{"compound": "InGaZnO4 in a low-density amorphous state at 5.53 g/cm³", "system": "O atom (of a hydroxyl; neighbours Zn at 1.99 Å (which has 4 O), Ga at 2.07 Å (5 O), In at 2.22 Å (3 O); H at 0.970 Å; 0.97 Å from the defect) at interstitial H (charge -1; as a hydroxyl; nearest metals Zn at 2.5 Å, Ga at 2.6 Å, In at 2.7 Å, Zn at 2.8 Å and Ga at 3.0 Å)", "method": "LAK ΔSCF on r2SCAN geometries", "remark": "a learned potential made the glass; the structure isn't a minimum in HSE06; metals trap two of the electrons, and in HSE06 such forms are almost never as stable as charge +1; includes a lasting rearrangement of the glass; without the cell's charged background, about 0.2 eV higher per unit of positive charge", "O 1s chemical shift in binding energy, referenced to the average of all O sites in the defect-free film [eV]": 2.32}
{"compound": "am-SiO2 with a surface concentration of 4.1 Si-CH3 moieties per nm²", "system": "O atom (in a molecule with no bond to the surface; bonded to C and Si; one of 3 alike) of intact adsorbed Si(nPr)(OMe)3, 0.69 nm⁻² coverage", "method": "r2SCAN ΔSCF on r2SCAN+rVV10 geometries", "remark": "not checked against measurements; one small patch, and a learned potential made the glass", "core-level O 1s binding-energy shift (relative to O bonded to C and Si in gaseous Si(nPr)(OMe)3) [eV]": -0.62, "initial-state part of the O 1s shift (relative to O bonded to C and Si in gaseous Si(nPr)(OMe)3) [eV]": -0.04, "final-state (screening) part of the O 1s shift (relative to O bonded to C and Si in gaseous Si(nPr)(OMe)3) [eV]": -0.58}
{"compound": "nitrided SiO2 on Si(110)", "system": "O atom (bonded to 2 Si at 1.62 Å with an angle of 152°; 5.4 Å into the amorphous SiO2 from the interface) in a stack", "method": "HSE06 ΔSCF", "remark": "atoms' shifts narrowly missed their lab check; one small model of the interface", "O 1s core-electron binding energy shift (ΔCEBE), with the a-SiO2 interior average set to zero [eV]": 0.01}